Computed values

[r2SCAN, calibrated] NaCs2SbCl6 double perovskite (space group Fm-3m, No. 225): δIS(¹²¹Sb) = -10.95 mm/s
[r2SCAN, calibrated] Li2Na4GeSbS2 (space group I4/mmm, No. 139), element: Sb: δIS(¹²¹Sb) = -0.68 mm/s